Computed values

crystal; space group; case; method; result
tetragonal ZrGaAl2; I4/mmm, #139; Sn_Ga center, 1 of 9 replaced; mBEEF; density of states N(E) averaged over approximately EF ± 0.4 eV 0.312 states/eV per atom
orthorhombic Sr2Cu3O5; Cmmm, #65; Br_O center (site 1 of 3), x_Br = 20%; r²SCAN; density of states N(E) averaged over approximately EF ± 0.4 eV 0.162 states/eV per atom
tetragonal nickel aluminum oxide; I4_1/amd, #141; Hg_Al center, 1 of 8 replaced; GGA-PBEsol; "density of states N(E) averaged over approximately EF ± 0.4 eV 0.352 states/eV per atom; spin polarisation in the vicinity of the Fermi level -86.44 %; net spin magnetization integrated over the cell 8.994 μ_B; largest local spin magnetic moment μ_spin 1.617 μ_B"
monoclinic Al4Zr2C5; C2/m, #12; Li_Al center (site 2 of 2), 1 of 12 replaced; r²SCAN; density of states N(E) averaged over approximately EF ± 0.4 eV 0.254 states/eV per atom
tetragonal ScHfAg4; P4/mmm, #123; neutral v_Sc center, periodic cell with 24 atoms; HSE; density of states N(E) averaged over approximately EF ± 0.4 eV 0.425 states/eV per atom
rock-salt ScSe; Fm-3m; Bi substituting for Sc, 1 in 16; GGA-PBEsol; density of states N(E) averaged over approximately EF ± 0.4 eV 0.678 states/eV per atom
Ni3AgCu2Sn2; P-4m2; neutral Cu-on-Sn antisite, 32-atom cell; HSE; density of states N(E) averaged over approximately EF ± 0.4 eV 0.364 states/eV per atom
orthorhombic Sc2ZrO; Cmmm, #65; -; LDA; density of states N(E) averaged over approximately EF ± 0.4 eV 0.940 states/eV per atom